Calculated properties

When Cr₂Pt₃ [I4/mmm] is calculated with HSE (remark: doubtful: it relaxed to a cell whose proportions differ from the given one's by over 8%), the calculated electronic band gap is 0.00 eV.
When BaSrMgMoO6 [F-43m] is calculated with HSE, the calculated electronic band gap is 3.54 eV.
When Zr₂Sn [Cmmm] is calculated with HSE, the calculated electronic band gap is 0.00 eV.
When HfSnS₄ [P3m1] is calculated with GLLB-SC, the calculated electronic band gap is 2.34 eV.
We ran SOGGA11-X on TaS₂H [R3m] and found that its calculated electronic band gap is 4.42 eV.
When sodium lanthanum sulfide (NaLaS₂) [R-3m] is calculated with HSE, the calculated electronic band gap is 3.42 eV.
When Sc2PdCuAl4 [Amm2] is calculated with HSE, the calculated electronic band gap is 0.00 eV.
When ScBiO₃ [Cc] ((100) biaxial strain, ε_∥ = +3%, ε_⊥ = 0) is calculated with mBEEF, the calculated electronic band gap is 3.26 eV.